Calculated properties

compound, symmetry, system, functional, result
ZnSn2O5 (zinc tin oxide), Cmcm, electron carriers, r²SCAN + SOC, maximum S²σ/τ at 300 K 2.0 ×10¹⁰ W/(m K² s); maximum S²σ/τ at 600 K 5.7 ×10¹⁰ W/(m K² s); maximum S²σ/τ at 900 K 10 ×10¹⁰ W/(m K² s)
C2H12N6O8S2Zn, I-42d, -, DFT (r2SCAN), n (E ⊥ c) 1.533; refractive index for polarisation parallel to the c-axis 1.537
ZnGa2SiAs4, I-42m, electrons, r²SCAN + SOC, "S (600 K, doping 1e+18 cm⁻³) -454 μV/K; S (600 K, doping 1e+19 cm⁻³) -264 μV/K; S (600 K, doping 1e+20 cm⁻³) -128 μV/K; S (600 K, doping 1e+21 cm⁻³) -80 μV/K"
Ba2PtHfO6 (barium platinum hafnium oxide), Fm-3m, electron carriers, HSE06 + SOC, "S (600 K, doping 1e+18 cm⁻³) -721 μV/K; S (600 K, doping 1e+19 cm⁻³) -522 μV/K; S (600 K, doping 1e+20 cm⁻³) -326 μV/K; S (600 K, doping 1e+21 cm⁻³) -143 μV/K"